YScInN3 in P2/m, No. 10, C-for-N substitution (C_N) (next to 3 In, 1 Sc and 2 Y), sublattice concentration 1/12 / r2SCAN+D3(BJ)-ATM / ΔE_sub: 3.7 eV